| Crystal | Symmetry | System | Functional | Result |
|---|---|---|---|---|
| Ir | Fm-3m | step along [001] on the (110) surface, unreconstructed, one layer high, from the vicinal (320) surface with terraces 6.8 Å wide | DFT (PBEsol) | lowering of the step energy by relaxation (per period) 51 meV; number of missing neighbours per period (within 3.25 Å, beyond the terraces') 1; step period 3.84 Å; step height 1.36 Å |
| W | #229 | ledge along [0$\bar{1}$1] characteristic of vicinal planes tilted towards (100) from the (211) face, non-reconstructed (311) vicinal slab, 1 ML step height, 7.3 Å terrace width | DFT (PBEsol) | lowering of the step energy by relaxation (per period) 58 meV; number of missing neighbours per period (within 3.28 Å, beyond the terraces') 0.67; step period 4.46 Å; step height 1.29 Å |